Q: What does DFT-LDA give for a sheet of Te2As2S (space group R-3m) (1 layer)?
A: The m_h* (harmonic average over directions) is 0.364 mₑ.

Task: estimate the r²SCAN+SOC result for LiMg3Rh4Zn4 (space group Cm).
Answer: theoretical energy gap 0.00 eV

Q: What does DFT (r2SCAN) give for Sr2Ir2CuSi3 (010) (space group Amm2) (4.2 Å thick film)?
A: The mean nearest-neighbour (NN) spacing is 2.521 Å, the geometric slab thickness excluding atomic radii is 3.630 Å and the shortest interatomic distance is 2.334 Å.

Q: What does DFT (r2SCAN) give for ScPdAu4 (010) (space group C2/m) (17.3 Å thick film)?
A: The density of states within about 0.2 eV of the Fermi energy is 0.407 states/eV per atom.